We ran r2SCAN meta-GGA on cleavage through a sheet of B on N sites in the (10-10) plane of TaN (P-6m2) (WC-type structure, 2.95 B per nm² or 1 per 4 primitive cells of the plane, neutral cell, cut between atomic planes 1.70 Å apart, with N outermost on one side and Ta on the other) (remark: not checked against measurements; r2SCAN probably overstates the clean faces' magnetism; the guest affects this cut only indirectly) and found that its rigid ΔW<sub>sep</sub> per B atom (doped minus pure crystal) is -1.65 eV, its maximum traction under rigid separation is 52.0 GPa and its relative change in peak traction with respect to the pure crystal is -17.3 %.